Relaxed structures from a DFT study of these cases:
- interstitial N in OsAl (Pm-3m)
- off-center N on Al's site in OsAl (Pm-3m)
- interstitial N next to a vacancy of Os in OsAl (Pm-3m)
- the rearranged defect that replaces one Al with N in OsAl (Pm-3m)

They can include metastable forms and reference structures, such as a clean host or a free molecule. Learned potentials proposed many of the starting structures, and made any amorphous part.

A periodic cell (Al107NOs108), relaxed in r2SCAN:
216
Lattice="8.9941 8.9941 8.9941 -8.9941 8.9941 -8.9941 -8.9941 -8.9941 8.9941" pbc="T T T"
Os -7.509 7.509 -7.492
Al -5.974 5.974 -5.959
Al -8.989 8.989 -5.965
Os -7.499 4.495 -4.478
Os -10.495 7.478 -4.506
Os -7.488 7.488 -4.496
Os -4.495 7.499 -4.478
Os -7.478 10.495 -4.506
Os -4.516 4.516 -4.449
Al -12.001 2.987 -2.985
Al -8.995 2.995 -2.987
Al -6.008 3 -2.975
Al -3.007 3.007 -2.956
Al -11.994 5.99 -3.001
Al -8.992 5.996 -2.993
Al -6.007 6.007 -2.97
Al -3 6.008 -2.975
Al -8.978 8.978 -3.016
Al -5.996 8.992 -2.993
Al -2.995 8.995 -2.987
Al -5.99 11.994 -3.001
Al -2.987 12.001 -2.985
Os -10.492 1.494 -1.496
Os -7.502 1.497 -1.487
Os -4.502 1.497 -1.488
Os -1.494 1.494 -1.489
Os -10.498 4.494 -1.494
Os -7.503 4.496 -1.482
Os -4.501 4.501 -1.478
Os -1.497 4.502 -1.488
Os -10.492 7.49 -1.51
Os -7.494 7.494 -1.483
Os -4.496 7.503 -1.482
Os -1.497 7.502 -1.487
Os -7.49 10.492 -1.51
Os -4.494 10.498 -1.494
Os -1.494 10.492 -1.496
Al -11.989 0.002 0.016
Al -9.003 -0.007 0.012
Al -6.001 -0.005 0.01
Al -3.03 -0.007 0.007
Al -14.975 3.011 0.015
Al -12.003 2.982 -0.003
Al -9.002 2.995 0.008
Al -5.998 2.993 0.009
Al -2.982 2.982 0.009
Al 0.007 3.03 0.007
Al -9.006 6 0.01
Al -5.995 5.995 0.012
Al -2.993 5.998 0.009
Al 0.005 6.001 0.01
Al -6 9.006 0.01
Al -2.995 9.002 0.008
Al 0.007 9.003 0.012
Al -2.982 12.003 -0.003
Al -0.002 11.989 0.016
Al -3.011 14.975 0.015
Os -1.41 1.41 1.418
Os -7.495 -1.504 1.505
Os -16.477 1.502 1.508
Os -13.506 1.493 1.502
Os -10.498 1.497 1.506
Os -7.5 1.499 1.504
Os -4.491 1.498 1.503
Os -13.479 4.506 1.503
Os -10.502 4.496 1.5
Os -7.501 4.496 1.497
Os -4.487 4.487 1.5
Os -1.498 4.491 1.503
Os -7.497 7.497 1.492
Os -4.496 7.501 1.497
Os -1.499 7.5 1.504
Os 1.504 7.495 1.505
Os -4.496 10.502 1.5
Os -1.497 10.498 1.506
Os -4.506 13.479 1.503
Os -1.493 13.506 1.502
Os -1.502 16.477 1.508
Al -12.001 -2.988 3.031
Al -8.994 -2.999 3.009
Al -14.97 -0.001 3.01
Al -12.004 -0.018 2.984
Al -9.005 -0.008 2.992
Al -5.996 -0.003 2.991
Al -2.984 -0.001 2.983
Al -14.971 3.007 3.006
Al -11.993 2.996 2.996
Al -8.995 3.004 3.003
Al -6.003 3 2.999
Al -2.977 2.977 2.979
Al 0.001 2.984 2.983
Al -9.015 5.993 2.989
Al -5.986 5.986 2.982
Al -3 6.003 2.999
Al 0.003 5.996 2.991
Al -5.993 9.015 2.989
Al -3.004 8.995 3.003
Al 0.008 9.005 2.992
Al 2.999 8.994 3.009
Al -2.996 11.993 2.996
Al 0.018 12.004 2.984
Al 2.988 12.001 3.031
Al -3.007 14.971 3.006
Al 0.001 14.97 3.01
Os -10.469 -4.468 4.54
Os -7.493 -4.491 4.509
Os -10.493 -1.497 4.506
Os -7.496 -1.5 4.489
Os -4.497 -1.506 4.486
Os -13.479 1.497 4.505
Os -10.502 1.493 4.493
Os -7.504 1.491 4.486
Os -4.493 1.49 4.477
Os -1.494 1.494 4.48
Os -13.485 4.496 4.496
Os -10.493 4.5 4.499
Os -7.496 4.509 4.499
Os -4.5 4.5 4.483
Os -1.49 4.493 4.477
Os 1.506 4.497 4.486
Os -7.49 7.49 4.454
Os -4.509 7.496 4.499
Os -1.491 7.504 4.486
Os 1.5 7.496 4.489
Os 4.491 7.493 4.509
Os -4.5 10.493 4.499
Os -1.493 10.502 4.493
Os 1.497 10.493 4.506
Os 4.468 10.469 4.54
Os -4.496 13.485 4.496
Os -1.497 13.479 4.505
Os -10.471 7.488 4.551
Os -7.488 10.471 4.551
Al -8.985 -5.98 6.016
Al -5.975 -5.974 5.989
Al -8.977 -2.981 6.021
Al -5.993 -2.995 5.996
Al -8.995 -0.003 5.995
Al -6.008 -0.015 5.972
Al -2.994 -0.013 5.972
Al -9.008 2.992 5.981
Al -5.995 2.987 5.962
Al -3.002 3.002 5.953
Al 0.013 2.994 5.972
Al -8.963 5.997 6.001
Al -6.031 6.031 5.996
Al -2.987 5.995 5.962
Al 0.015 6.008 5.972
Al 2.995 5.993 5.996
Al 5.974 5.975 5.989
Al -8.943 8.943 6.029
Al -5.997 8.963 6.001
Al -2.992 9.008 5.981
Al 0.003 8.995 5.995
Al 2.981 8.977 6.021
Al 5.98 8.985 6.016
Os -4.521 1.468 7.449
Os -1.476 1.476 7.447
Os -4.536 4.536 7.446
Os -1.468 4.521 7.449
Os -7.504 -7.504 7.527
Os -7.481 -4.488 7.507
Os -4.491 -4.489 7.502
Os -7.489 -1.492 7.502
Os -4.495 -1.499 7.486
Os -7.498 1.486 7.485
Os -10.47 4.532 7.495
Os -7.491 4.46 7.479
Os 1.499 4.495 7.486
Os 4.489 4.491 7.502
Os -4.46 7.491 7.479
Os -1.486 7.498 7.485
Os 1.492 7.489 7.502
Os 4.488 7.481 7.507
Os 7.504 7.504 7.527
Os -4.532 10.47 7.495
Al -3.006 3.006 8.66
Os -8.818 8.818 8.839
Al -5.984 -2.988 9.005
Al -2.994 -2.988 9
Al -5.993 0 8.989
Al -2.994 -0.002 8.956
Al -0.003 0.003 8.985
Al -5.991 2.99 8.966
Al 0.002 2.994 8.956
Al 2.988 2.994 9
Al -8.963 5.986 8.982
Al -6.006 6.006 8.951
Al -2.99 5.991 8.966
Al 0 5.993 8.989
Al 2.988 5.984 9.005
Al -5.986 8.963 8.982
Os -7.481 -4.497 10.502
Os -4.485 -1.47 10.498
Os -1.502 -1.473 10.495
Os -7.467 1.502 10.496
Os -4.503 1.485 10.5
Os -1.491 1.491 10.501
Os 1.473 1.502 10.495
N -2.999 2.999 10.491
Os -7.463 4.53 10.476
Os -4.508 4.508 10.487
Os -1.485 4.503 10.5
Os 1.47 4.485 10.498
Os -4.53 7.463 10.476
Os -1.502 7.467 10.496
Os 4.497 7.481 10.502
Al -5.981 -2.991 11.989
Al -2.987 -2.981 12.001
Al -2.983 -0.01 12.049
Al -0.01 0.01 12.005
Al 0.01 2.983 12.049
Al 2.981 2.987 12.001
Al 2.991 5.981 11.989
Al -2.99 2.99 12.323
Os -1.471 1.471 13.568
